DFT results

crystal & system & functional & substitution energy E_sub [eV] \\
\hline
chalcopyrite AlCuSe2 & Sn_Se, 1 in every 16 substituted & SevenNet-0 (machine-learned potential) & 2.4 \\